Calculated properties

Crystal & Symmetry & System & Functional & Remark & Result \\
\hline
Ag₂CdZn₃Ga₂S₈ & P1 & electrons as charge carriers & HSE06+SOC & - & Seebeck coefficient at 900 K (doping 1e+18 per cm³) -431 μV/K; Seebeck coefficient at 900 K (doping 1e+19 per cm³) -239 μV/K; Seebeck coefficient at 900 K (doping 1e+20 per cm³) -87 μV/K \\
manganese chromium sulfide MnCr₂S₄ & C2/m & - & r2SCAN meta-GGA & - & percent change of axes for 1 percent of volume (a) 0.35; percent change of axes for 1 percent of volume (b) 0.26; percent change of axes for 1 percent of volume (c) 0.31 \\
strontium lanthanum aluminum oxide SrLaAl₃O₇ & Cmm2 & positive charge carriers (holes) & HSE06+SOC & The holes are so heavy that they may hop rather than move in bands, which the calculation assumes & Seebeck coefficient at 900 K (doping 1e+18 per cm³) 837 μV/K; Seebeck coefficient at 900 K (doping 1e+19 per cm³) 639 μV/K; Seebeck coefficient at 900 K (doping 1e+20 per cm³) 441 μV/K; Seebeck coefficient at 900 K (doping 1e+21 per cm³) 243 μV/K \\
barium gallium tin phosphide Ba₂GaSnP & P2₁/m & - & HSE06+SOC & - & undoped Seebeck coefficient with scattering by density of states (300 K) 414 μV/K; undoped Seebeck coefficient with scattering by density of states (600 K) 226 μV/K; undoped Seebeck coefficient with scattering by density of states (900 K) 161 μV/K \\
strontium calcium molybdenum oxide Sr₂CaMoO₆ & Pmmn & electrons as charge carriers & HSE06+SOC & - & highest power factor over relaxation time (300 K) 15 ×10¹⁰ W/(m K² s); highest power factor over relaxation time (600 K) 40 ×10¹⁰ W/(m K² s); highest power factor over relaxation time (900 K) 55 ×10¹⁰ W/(m K² s) \\
Li₂B₆O₉F₂ & Cc & positive charge carriers (holes) & r2SCAN+SOC & The holes are so heavy that they may hop rather than move in bands, which the calculation assumes & highest power factor over relaxation time (300 K) 5.9 ×10¹⁰ W/(m K² s); highest power factor over relaxation time (600 K) 5.9 ×10¹⁰ W/(m K² s); highest power factor over relaxation time (900 K) 5.5 ×10¹⁰ W/(m K² s) \\
monoclinic Bi₂O₃ & - & - & r2SCAN meta-GGA & - & vibrational free energy (50 K) 46 meV/atom; vibrational free energy (100 K) 42 meV/atom; vibrational free energy (200 K) 25 meV/atom; vibrational free energy (298 K) -1 meV/atom; vibrational free energy (600 K) -120 meV/atom; vibrational free energy (1000 K) -335 meV/atom \\
MnAlO(PO₄) & P2₁/c & for T = 300 K & r2SCAN+U & - & cubic forces at classical thermal displacements percent of harmonic 13; four phonon percent of heat carrying phonons scattering 13; tunnelling percent of conductivity 8 \\